{"formula": "Cs₂Pb₂ClF₅", "sg": "P4mm, No. 99", "xc": "HSE06", "calculated band-gap energy [eV]": 4.36}
{"formula": "YbMg₄S₅", "sg": "I4/m, No. 87", "xc": "HSE06", "calculated band-gap energy [eV]": 2.11}